Within r2SCAN+U, rhombohedral FeBiO3 in R3c, No. 161 is found to have a maximum longitudinal piezoelectric coefficient d33 of 86.3 pC/N, a maximum longitudinal piezoelectric constant e33 of 4.97 C/m2, a maximum effective transverse piezoelectric coefficient e31,f of 5.82 C/m2, a hydrostatic piezoelectric coefficient dh of 27.9 pC/N, a minimum principal strain per unit electric field along the polar axis of 5.4 pC/N and a max. piezoelectric shear coefficient d_shear of 166.8 pC/N.

NaCo2(SeO4)2(OH)·H2O in Cm, No. 8 was studied in r2SCAN+U, where its maximum longitudinal piezoelectric coefficient d33 equals 5.14 pC/N, its maximum longitudinal piezoelectric constant e33 equals 0.61 C/m2, its maximum effective transverse piezoelectric coefficient e31,f equals 0.22 C/m2, its hydrostatic piezoelectric coefficient dh equals 4.4 pC/N and its max. piezoelectric shear coefficient d_shear equals 5.6 pC/N.